| Crystal | Symmetry | System | Functional | Density of states within about 0.4 eV of the Fermi level [states/eV per atom] |
|---|---|---|---|---|
| tetragonal AlRh4La2Ge3 | #115 | neutral Ge vacancy (V_Ge) (4-fold site), supercell of 30 atoms | vdW-DF-cx | 0.534 |